Computed values

r2SCAN meta-GGA run on CInZr2 MAX phase, neutral Zr on the In site (ZrIn), pure-element reservoirs, 32-atom supercell finished: formation energy E_f = 1.57 eV
DFT (PBE) run on ordered InTe0.5Se0.5 [P4/mmm, #123], neutral Se on the In site (SeIn) (next to 4 Se and 2 Te), pure-element reservoirs, 32-atom supercell finished: formation energy E_f = 0.89 eV
PET-OMAD-S (machine-learned potential) run on ordered Ga0.8Al0.2As [I-4, #82], neutral missing As atom (VAs) (next to 4 Ga), pure-element reservoirs, 30-atom supercell finished: formation energy E_f = 3.02 eV
r²SCAN+rVV10 run on ordered NbW0.5Mo0.5Se4 [Pmm2, #25], neutral missing Nb atom (VNb) (site 2 of 2), pure-element reservoirs, 24-atom supercell finished: formation energy E_f = 4.47 eV
MS2 run on IrO2 [P42/mnm], neutral H interstitial, under +0.75% of biaxial strain in the (001) plane, 24-atom cell, O-rich (remark: doubtful: it includes the strain energy of another functional's geometry) finished: formation energy E_f = 0.23 eV
DFT (PBE) run on ordered Ge0.2Si0.8 [Cm, #8], neutral Ge self-interstitial (Ge_i), supercell of 30 atoms, under silicon-rich conditions finished: formation energy E_f = 3.32 eV
rev-vdW-DF2 run on 2H-S2W [P6_3/mmc, #194], neutral missing W atom (VW), supercell of 24 atoms, under tungsten-rich conditions finished: formation energy E_f = 6.21 eV
PET-MAD-S 1.6 (machine-learned potential) run on CHf2N2Zr [Imm2, #44], neutral missing Zr atom (VZr), pure-element reservoirs, 30-atom supercell finished: formation energy E_f = 3.78 eV
PET-OMAD-S (machine-learned potential) run on YB6 [Pm-3m], neutral Y vacancy, 28-atom cell, Y-rich finished: formation energy E_f = 3.33 eV
DFT (PBEsol) run on ordered Na0.5Li0.5NbO3 [R3, #146], neutral missing O atom (VO) (3-fold site), pure-element reservoirs, 40-atom supercell finished: formation energy E_f = 5.92 eV
r2SCAN meta-GGA run on cubic antiperovskite ClNa3O, neutral missing O atom (VO), pure-element reservoirs, 35-atom supercell finished: formation energy E_f = 5.58 eV
DFT-LDA run on Sn5C4Ge [Cm], neutral Sn vacancy (site 5 of 5), 30-atom cell, from the pure elements (remark: doubtful: it includes the strain energy of another functional's geometry) finished: formation energy E_f = 4.91 eV
PET-OMat-S+D3(BJ) (machine-learned potential) run on WMoSe2Te2 [P3m1], neutral Li interstitial, 24-atom cell, from the pure elements finished: formation energy E_f = -0.52 eV
PET-OMAD-S (machine-learned potential) run on WTiSe2Te2 [P3m1], neutral W-on-Ti antisite, 24-atom cell, from the pure elements (remark: doubtful: it includes the strain energy of another functional's geometry) finished: formation energy E_f = 1.82 eV
RPBE run on C15 V2Zr, neutral vanadium on the Zr site, supercell of 24 atoms, under vanadium-rich conditions (remark: doubtful: it includes the strain energy of another functional's geometry) finished: formation energy E_f = 0.36 eV
MACE-MPA-0 (machine-learned potential) run on rhombohedral Sb [R-3m, #166], neutral C at an interstitial site (C_i), pure-element reservoirs, 32-atom supercell finished: formation energy E_f = 3.20 eV
PET-OMat-S (machine-learned potential) run on As3B2Ga [P3m1, #156], neutral Li at an interstitial site (Li_i), pure-element reservoirs, 24-atom supercell finished: formation energy E_f = 0.70 eV
SevenNet-0 (machine-learned potential) run on lanthanum lutetium oxide LaLuO3 [P-3m1, #164], neutral missing Lu atom (VLu), pure-element reservoirs, 30-atom supercell finished: formation energy E_f = 12.02 eV
DFT (PBE) run on TaNbO5 [P21/m], neutral Nb interstitial, 28-atom cell, from the pure elements finished: formation energy E_f = 1.77 eV
LAK run on Al4O8Si [C2/m, #12], neutral O self-interstitial (O_i), pure-element reservoirs, 26-atom supercell (remark: doubtful: it includes the strain energy of another functional's geometry) finished: formation energy E_f = 2.12 eV
r2SCAN meta-GGA run on ordered Mg0.25Zn0.75O [P3m1, #156], neutral Zn self-interstitial (Zn_i), pure-element reservoirs, 32-atom supercell finished: formation energy E_f = 4.18 eV
MACE-MPA-0 (machine-learned potential) run on M'-O4TaY [P2/c, #13], neutral missing O atom (VO) (4-fold site), pure-element reservoirs, 24-atom supercell finished: formation energy E_f = 6.25 eV
SCAN run on Zr3Ge3N8 [C2], neutral Ge vacancy (site 2 of 2), 28-atom cell, from the pure elements (remark: doubtful: it includes the strain energy of another functional's geometry) finished: formation energy E_f = 5.05 eV
r2SCAN meta-GGA run on GeSiTiW [Pmm2, #25], neutral missing Ge atom (VGe) (next to 2 Ge, 4 Si, 4 Ti and 2 W), pure-element reservoirs, 32-atom supercell finished: formation energy E_f = 1.96 eV